Simulation summary

Formula  Case  Method  Remark  ¹¹⁵In C_Q [MHz]  Quadrupolar asymmetry
InGaZnO₄ quenched into the amorphous state at 3 K ps⁻¹  In atom (bonded to 6 O at 2.10 to 2.59 Å), non-defective cell, melt-quench realization 1  r2SCAN  such values missed their lab check, which had only other elements; a learned potential made the glass  -260  0.22